Calculated properties

- Pt₅Ag₆ (space group C2/m): r²SCAN ratio of absorption cross-section to particle volume for a small sphere suspended in water at wavelengths of 400 to 700 nm 18 μm²/μm³, ratio of absorption cross-section to particle volume for a small sphere suspended in water at wavelengths of 700 to 1350 nm 4.5 μm²/μm³
- Mg₅Si₃ (space group P4/ncc): r²SCAN ratio of absorption cross-section to particle volume for a small sphere suspended in water at wavelengths of 400 to 700 nm 8.1 μm²/μm³, ratio of absorption cross-section to particle volume for a small sphere suspended in water at wavelengths of 700 to 1350 nm 4.5 μm²/μm³
- LaRhPtGa2 (space group P4/nmm): r²SCAN ratio of absorption cross-section to particle volume for a small sphere suspended in water at wavelengths of 400 to 700 nm 19 μm²/μm³, ratio of absorption cross-section to particle volume for a small sphere suspended in water at wavelengths of 700 to 1350 nm 5.1 μm²/μm³
- CaAg₂AlS₄ (space group I4̄2m): r²SCAN ratio of absorption cross-section to particle volume for a small sphere suspended in water at wavelengths of 400 to 700 nm 6.3 μm²/μm³, ratio of absorption cross-section to particle volume for a small sphere suspended in water at wavelengths of 700 to 1350 nm 10 μm²/μm³
- Mg₆IrCu₅ (space group Cmmm): r²SCAN ratio of absorption cross-section to particle volume for a small sphere suspended in water at wavelengths of 400 to 700 nm 18 μm²/μm³, ratio of absorption cross-section to particle volume for a small sphere suspended in water at wavelengths of 700 to 1350 nm 2.8 μm²/μm³
- YPbSn (space group Cmcm): r²SCAN ratio of absorption cross-section to particle volume for a small sphere suspended in water at wavelengths of 400 to 700 nm 17 μm²/μm³, ratio of absorption cross-section to particle volume for a small sphere suspended in water at wavelengths of 700 to 1350 nm 4.7 μm²/μm³
- Ca₂AlSn (space group P2₁/m): r²SCAN ratio of absorption cross-section to particle volume for a small sphere suspended in water at wavelengths of 400 to 700 nm 16 μm²/μm³, ratio of absorption cross-section to particle volume for a small sphere suspended in water at wavelengths of 700 to 1350 nm 5.3 μm²/μm³
- CoAuSe₂ (space group P6₃/mmc): r²SCAN ratio of absorption cross-section to particle volume for a small sphere suspended in water at wavelengths of 400 to 700 nm 11 μm²/μm³, ratio of absorption cross-section to particle volume for a small sphere suspended in water at wavelengths of 700 to 1350 nm 1.7 μm²/μm³
- Pt₄Cu₃Ga₂ (space group C2/m): r²SCAN ratio of absorption cross-section to particle volume for a small sphere suspended in water at wavelengths of 400 to 700 nm 21 μm²/μm³, ratio of absorption cross-section to particle volume for a small sphere suspended in water at wavelengths of 700 to 1350 nm 4.9 μm²/μm³
- NbMoMn4 (space group F-43m): r²SCAN ratio of absorption cross-section to particle volume for a small sphere suspended in water at wavelengths of 400 to 700 nm 9.8 μm²/μm³, ratio of absorption cross-section to particle volume for a small sphere suspended in water at wavelengths of 700 to 1350 nm 3.3 μm²/μm³
- Y₂Pt₃ZnAl₄ (space group P4̄m2): r²SCAN ratio of absorption cross-section to particle volume for a small sphere suspended in water at wavelengths of 400 to 700 nm 28 μm²/μm³, ratio of absorption cross-section to particle volume for a small sphere suspended in water at wavelengths of 700 to 1350 nm 4.6 μm²/μm³
- Ca₂Au₇Sn₂ (space group C2/m): r²SCAN ratio of absorption cross-section to particle volume for a small sphere suspended in water at wavelengths of 400 to 700 nm 21 μm²/μm³, ratio of absorption cross-section to particle volume for a small sphere suspended in water at wavelengths of 700 to 1350 nm 4.6 μm²/μm³
- Ce₂RhIr (space group P2₁/m): r²SCAN ratio of absorption cross-section to particle volume for a small sphere suspended in water at wavelengths of 400 to 700 nm 9.4 μm²/μm³, ratio of absorption cross-section to particle volume for a small sphere suspended in water at wavelengths of 700 to 1350 nm 4.1 μm²/μm³
- Ba5Zn4In (space group P4/mmm): r²SCAN ratio of absorption cross-section to particle volume for a small sphere suspended in water at wavelengths of 400 to 700 nm 37 μm²/μm³, ratio of absorption cross-section to particle volume for a small sphere suspended in water at wavelengths of 700 to 1350 nm 7.7 μm²/μm³
- MgPdZn11 (space group C2/m): r²SCAN ratio of absorption cross-section to particle volume for a small sphere suspended in water at wavelengths of 400 to 700 nm 9.1 μm²/μm³, ratio of absorption cross-section to particle volume for a small sphere suspended in water at wavelengths of 700 to 1350 nm 2.2 μm²/μm³
- Ti₂WSn (space group P4/mmm): r²SCAN ratio of absorption cross-section to particle volume for a small sphere suspended in water at wavelengths of 400 to 700 nm 11 μm²/μm³, ratio of absorption cross-section to particle volume for a small sphere suspended in water at wavelengths of 700 to 1350 nm 3.7 μm²/μm³